| Compound | Space group | System | Functional | Remark | Calculated smallest valence-to-conduction band gap at the same k-point [eV] |
|---|---|---|---|---|---|
| cubic Sr3CaSe4 | No. 221 | - | DFT (PBEsol) | - | 1.987 |
| monoclinic CH4N2S (thiocarbamide) | No. 14 | pressure: 8 GPa | HSE06+D3 | doubtful: two programs disagree under rVV10 | 5.031 |
| Pb2ZnSeTe2 | I4/mmm | - | HISS | - | 1.309 |
| HfZrPt2AlBi | I-4 | -2% uniaxial strain along [001] | HSE06 hybrid DFT | - | 1.116 |
| trigonal Cd3Hg2Zn3S8 | No. 156 | - | HSE06 hybrid DFT | - | 1.606 |
| orthorhombic SnGeO3 | No. 63 | - | HSE06 hybrid DFT | - | 1.119 |
| tetragonal CuGa2PS2 | No. 119 | uniaxial [001] strain of +4.5% | sX-LDA | - | 1.559 |
| Ba4Sr3MgSn4 | Pm | - | MGGAC | - | 0.654 |